Computed values

Formula; Space group; Theory; Result
Nb2Co2Zn; P4/mbm; DFT (r2SCAN); mean interband ε2 from 800 to 2500 nm 40
C12H10O12Pb3; C2/c; r2SCAN+rVV10; "electron mass within layers 4.4 m_e; electron density of states mass 3.1 m_e; effective density of conduction states at 300 K 1.3e+20 per cm³; distance to the next conduction band 0.01 eV; hole mass 17 m_e; hole mass within layers 13 m_e"
Gd5Bi3; Pnma, No. 62; r2SCAN+rVV10; "states at the Fermi level per eV per atom of its element (Gd 5d) 0.43; states at the Fermi level per eV per atom of its element (Gd 4f) 0.017; states at the Fermi level per eV per atom of its element (Bi 6s) 0.003; states at the Fermi level per eV per atom of its element (Bi 6p) 0.066"
Ca2Pt4SnGe3; P-4m2, No. 115; DFT (r2SCAN); "width of hyperbolic range 0.00 eV; mean interband ε2 from 800 to 2500 nm 36"
CuMg30NiO32; P4/mmm, No. 123; r2SCAN+U; "energy above hull 9 meV/atom; density 3.81 g/cm³"
Y2NbMnSi2; P-4m2, No. 115; DFT (r2SCAN); "shear modulus 56.1 GPa; Young's modulus 141 GPa; Poisson ratio 0.25; density 5.27 g/cm³; hydrostatic bulk modulus 94.4 GPa; universal anisotropy index 0.51"
Ba5In4Te4S7; Imm2, No. 44; r2SCAN+rVV10; "electron mass (along a) 0.15 m_e; electron mass (along b) 0.37 m_e; electron mass (along c) 0.44 m_e"
Na2PdTe2; Cmc2_1, No. 36; r2SCAN + spin-orbit coupling; "valence spin splitting 49 meV; valence spin splitting coefficient α 0.51 eV Å; conduction spin splitting 8 meV"
NiCoP2S6; C2, No. 5; r2SCAN+rVV10; "mean Bader basin volume (Ni) 10.5 Å³; mean Bader basin volume (Co) 10.8 Å³; mean Bader basin volume (P) 10.9 Å³; mean Bader basin volume (S) 24.0 Å³"
Ag2Zn4Al3; P3m1, No. 156; DFT (r2SCAN); "colour CIELAB (L*) 95; colour CIELAB (a*) 0.00; colour CIELAB (b*) 0.00; colour CIELAB (C*) 1"
MoNi4Pd2; P1, No. 1; DFT (r2SCAN); formation energy 0.03 eV per atom
Cs4Pb3Cl10; I4/mmm, No. 139; r2SCAN+rVV10; "energy above hull 25 meV/atom; cohesive energy 3.37 eV/atom; density 4.03 g/cm³; formation energy with spin-orbit coupling -1.819 eV/atom"